TlLaO2 in R-3m, no. 166 was studied in r2SCAN, where its magnetic moment equals 0.00 μB per atom.
Within HSE06, CdBe3Se4 in Pna21, no. 33 is found to have a calculated band gap of 3.70 eV.
A (001) slab of Cs2Li2SeS in P21/m, no. 11 was studied in r2SCAN (remark: about 0.4 eV more on a face of like energy), where its semilocal electron affinity equals 0.13 eV and its semilocal ionisation energy equals 3.12 eV.
Within r2SCAN+rVV10, a (20-1) slab of SnTe3 in C2/m, no. 12 is found to have a work function of 4.64 eV.
KMoO3 in Pm-3m, no. 221 was studied in r2SCAN, where its shear modulus equals 130 GPa and its Young's modulus equals 324 GPa.
Within r2SCAN, Ti6Ru3ZnAl2 in I4/mmm, no. 139 is found to have a mean energy of a set of vacancies of 0.58 eV.
AgHg2InSe4 in Cm, no. 8 was studied in the study of doping limits (r2SCAN+rVV10, against HSE06's band edges), where its n-type doping limit below the conduction-band bottom equals -0.44 eV, its p-type doping limit above the valence-band top equals 0.28 eV and its lower doping limit equals -0.44 eV.
InZr2N2 in P4/nmm, no. 129 was studied in r2SCAN, where its magnetic moment equals 0.00 μB per atom.
Within a learned potential, on a structure that the potential relaxed and DFT didn't, Zr2CSe2 in P-3m1, no. 164 is found to have a volume by a learned potential, on a structure that it relaxed and DFT didn't of 19.18 Å³ per atom, a formation energy by a learned potential, on a structure that it relaxed and DFT didn't of -1.211 eV per atom and an energy above rivals by a learned potential, on a structure that it relaxed and DFT didn't of 156 meV per atom.
A (001) slab of copper(II) dichromate (CuCr2O7) in C2/c, no. 15 was studied in r2SCAN+U+rVV10, where its surface energy equals 0.36 J/m².
SrLaInSiO6 in R3, no. 146 was studied in HSE06, where its calculated band gap equals 5.02 eV.
Zr18V2O41 in P-1, no. 2 was studied in r2SCAN+U, where its formation energy equals -3.61 eV per atom.